Calculated properties

Calculations on orthorhombic Sc₃AlB₄ (Pmmm) with r²SCAN yield an electrical resistivity due to phonon scattering at 300 K in the direction of highest conductivity (r²SCAN plus any spin-orbit coupling correction) of 10.74 μΩ cm.
Calculations on monoclinic Er₅GeS₅ (C2/m) with r²SCAN yield an electrical resistivity due to phonon scattering at 300 K in the direction of highest conductivity (r²SCAN plus any spin-orbit coupling correction) of 23.93 μΩ cm.
Calculations on orthorhombic DyAlGe (Cmcm) with r²SCAN yield an electrical resistivity due to phonon scattering at 300 K in the direction of highest conductivity (r²SCAN plus any spin-orbit coupling correction) of 14.71 μΩ cm.
With r²SCAN, we obtain for Y3P2Se (P-3m1) an electrical resistivity due to phonon scattering at 300 K in the direction of highest conductivity (r²SCAN plus any spin-orbit coupling correction) of 12.91 μΩ cm.
With r²SCAN, we obtain for AlB2-type zirconium diboride an electrical resistivity due to phonon scattering at 300 K in the direction of highest conductivity (r²SCAN plus any spin-orbit coupling correction) of 4.84 μΩ cm.
With r²SCAN, we obtain for monoclinic Sc₃Se₂S₂ (C2/m) an electrical resistivity due to phonon scattering at 300 K in the direction of highest conductivity (r²SCAN plus any spin-orbit coupling correction) of 25.59 μΩ cm.
With r²SCAN, we obtain for ZrIn (P4/mmm) an electrical resistivity due to phonon scattering at 300 K in the direction of highest conductivity (r²SCAN plus any spin-orbit coupling correction) of 11.90 μΩ cm.
Calculations on tetragonal Ba₂Pd₆As₅ (I4/mmm) with r²SCAN yield an electrical resistivity due to phonon scattering at 300 K in the direction of highest conductivity (r²SCAN plus any spin-orbit coupling correction) of 54.47 μΩ cm.
With r²SCAN, we obtain for tetragonal Er₂Cu₂In (P4/mbm) an electrical resistivity due to phonon scattering at 300 K in the direction of highest conductivity (r²SCAN plus any spin-orbit coupling correction) of 27.42 μΩ cm.
Calculations on MoP (P-6m2) with r²SCAN yield an electrical resistivity due to phonon scattering at 300 K in the direction of highest conductivity (r²SCAN plus any spin-orbit coupling correction) of 9.09 μΩ cm.
Calculations on MgTi4N5 (Immm) with r²SCAN yield an electrical resistivity due to phonon scattering at 300 K in the direction of highest conductivity (r²SCAN plus any spin-orbit coupling correction) of 27.77 μΩ cm.
Calculations on CrB-type zirconium monosilicide with r²SCAN yield an electrical resistivity due to phonon scattering at 300 K in the direction of highest conductivity (r²SCAN plus any spin-orbit coupling correction) of 11.42 μΩ cm.